DFT results

a single N adatom on monolayer 1T-SnS2 | r²SCAN+rVV10 | shortest adatom–S bond length at the saddle point of the hop with the lowest activation energy: 1.54 Å | adatom z coordinate at the saddle point of the easiest hop, with the clean surface's topmost atom at z = 0: 1.26 Å | QTAIM (Bader) charge at the saddle point of the lowest-barrier hop: -1.03 e | absolute Hirshfeld spin moment of the adatom at the saddle point of the easiest hop: 0.68 μB